DFT results

Calculations on the La-Ni-Ga compound LaNiGa3 (space group I4mm, No. 107) with GGA-PBEsol yield an electronic DOS in a window of about ±0.4 eV centered on the Fermi energy of 0.501 states/eV per atom.

With vdW-DF-C09, we obtain for Hf3ZrTaS6Se4 (space group Cm, No. 8) an electronic DOS in a window of about ±0.4 eV centered on the Fermi energy of 0.271 states/eV per atom.

With HISS, we obtain for the Y-Ni-Al compound YNi2Al3 (space group P6/mmm, No. 191) an electronic DOS in a window of about ±0.4 eV centered on the Fermi energy of 0.330 states/eV per atom.

Calculations on the Hf-Cu-Zn compound HfCuZn (space group P31m, No. 157) with LDA yield an electronic DOS in a window of about ±0.4 eV centered on the Fermi energy of 0.652 states/eV per atom.

With LDA (VWN), we obtain for SrCuP (space group P-6m2) an electronic DOS in a window of about ±0.4 eV centered on the Fermi energy of 0.251 states/eV per atom.

With HSE, we obtain for Gd substituting for V in D022 VAl3 (space group I4/mmm) (1 in 9) (remark: doubtful) an electronic DOS in a window of about ±0.4 eV centered on the Fermi energy of 0.173 states/eV per atom and a spin polarization ratio near the Fermi energy of -45.37 %.

Calculations on a neutral Al monovacancy (site 1 of 6) in Ti-Nb-W-Al compound TiNbW2Al12 (space group Pmmm, No. 47) (32-atom cell) with MS-B86bl yield an electronic DOS in a window of about ±0.4 eV centered on the Fermi energy of 0.231 states/eV per atom.

Calculations on Mn replacing Ti in titanium arsenide Ti4As3 (space group I-43d, No. 220) (1 in 16) with AM05 yield an electronic DOS in a window of about ±0.4 eV centered on the Fermi energy of 0.805 states/eV per atom, a spin polarization ratio near the Fermi energy of -1.16 %, a total spin moment m_s of the cell of 3.697 μ_B and a highest spin moment of any atom of 3.144 μ_B.

Calculations on neutral Al on the La site (next to 4 Ag, 1 Al and 9 La) in La-Ag-Al compound La4AgAl (space group P4/mmm, No. 123) (24-atom cell) with r²SCAN yield an electronic DOS in a window of about ±0.4 eV centered on the Fermi energy of 1.065 states/eV per atom.

Calculations on Sb replacing Ge in barium gold germanide BaAu3Ge (space group C2/m, No. 12) (1 in 6) with HSE yield an electronic DOS in a window of about ±0.4 eV centered on the Fermi energy of 0.359 states/eV per atom.

Calculations on the iridium zinc silicide Ir4Zn3Si (space group I4/mmm, No. 139) with SOGGA yield an electronic DOS in a window of about ±0.4 eV centered on the Fermi energy of 0.330 states/eV per atom.

With LDA, we obtain for Nb replacing Ti in Ti-Mo-Mn compound TiMoMn4 (space group F-43m, No. 216) (1 in 4) an electronic DOS in a window of about ±0.4 eV centered on the Fermi energy of 1.456 states/eV per atom.